We ran LC-ωPBE-D3(BJ)/SMD//B3LYP-D4 with no outer waters on the aqueous conversion of [Ga(C2H3O2)(OH)(H2O)4]⁺ (octahedral, singlet, ligand bound by 1 carboxyl O) to [Ga(C2H3O2)(OH)(H2O)3]⁺ (octahedral, singlet, ligand bound by 2 carboxyl O) (balanced by liquid water; ligand, in any protonation state: acetate) (remark: not checked against measurements) and found that its standard Gibbs energy change at 25 °C is -2.2 kJ/mol.
When the aqueous conversion of [InF2(H2O)4]⁺ (octahedral, singlet) to [InF2(H2O)5]⁺ (pentagonal bipyramidal, singlet) (balanced by liquid water) is calculated with ωB97M-V/SMD//B3LYP-D4 with 12 explicit outer waters and a learned potential's vibrations (remark: not checked against measurements; unsure by about 10 kJ/mol), the standard Gibbs energy change at 25 °C is 25.0 kJ/mol.
We ran LC-ωPBE-D3(BJ)/SMD//B3LYP-D4 with no outer waters on the aqueous conversion of [LaF3(H2O)5] (distorted dodecahedral, singlet) to [LaF3(H2O)3] (octahedral, singlet) (balanced by liquid water) (remark: not checked against measurements) and found that its standard Gibbs energy change at 25 °C is -24.4 kJ/mol.
We ran ωB97M-V/SMD//B3LYP-D4 with 12 explicit outer waters and a learned potential's vibrations on the aqueous conversion of [In(NH3)2(H2O)4]³⁺ (octahedral, singlet) to [In(NH3)2(H2O)5]³⁺ (pentagonal bipyramidal, singlet) (balanced by liquid water) (remark: not checked against measurements; unsure by about 10 kJ/mol) and found that its standard Gibbs energy change at 25 °C is 23.0 kJ/mol.